* C6H13Cl2NO2PtS (P-1): r²SCAN+rVV10 electron effective mass mn* (density of states) 2.9 m0, 300 K effective density of conduction-band states NC 1.2e+20 cm^-3, energy difference between the first and second conduction bands 0.33 eV, valence-band hole effective mass 11 m0, effective hole mass for density of states calculations 8.6 m0, effective density of states in the valence band at 300 K 6.4e+20 cm^-3
* AlPSe4 (P-42c): r²SCAN+rVV10 in-plane (ab) hole effective mass 1.1 m0, hole effective mass along the c axis 0.91 m0
* Fr2HgSe2 (Pbam): r²SCAN+rVV10 mean net atomic charge of Fr from Bader analysis 0.79 e, mean net atomic charge of Hg from Bader analysis 0.17 e, mean net atomic charge of Se from Bader analysis -0.88 e
* FePd3Al4 (P4/mmm): DFT-r2SCAN bare plasma frequency ωpl 5.00 eV, √⟨v_F²⟩ 6.28 ×10⁵ m/s, resistivity–mean free path product (ρλ) 12.8 ×10⁻¹⁶ Ω m², min. plasma freq. 3.08 eV, largest principal plasma frequency 5.73 eV, product of resistivity and electron mean free path along the most favourable axis 9.89 ×10⁻¹⁶ Ω m²
* Ta3V3Sb2 (R32): DFT-r2SCAN Re εr at 633 nm wavelength 1.4, imaginary part of the relative permittivity at 633 nm 31
* Ba3Ta2N5F2 (I4/mmm): DFT-r2SCAN total spin moment (SOC included) 0.67 μB per formula unit
* LaZnBi2 (I4/mmm): r²SCAN+rVV10 (remark: elastically unstable) volumetric mass density 9.31 g/cm^3
* Zr5Ga (P4/mmm): DFT-r2SCAN 450 nm reflectance 50 %, 550 nm reflectance 55 %, 633 nm reflectance 59 %, 650 nm reflectance 61 %